Calculated properties

* tetragonal Al5CuPtAg [P4mm, no. 99], uniaxial strain ε = -0.75% along [001]: SevenNet-l3i5 (machine-learned potential) energy relative to the unstrained cell 0.166 meV/atom, uniaxial stress, positive in tension -0.466 GPa
* hexagonal ScTi2N [P63/mmc, no. 194], in the Zr2ScN lattice: DFT-PBEsol magnetic moment 0.2 μB/atom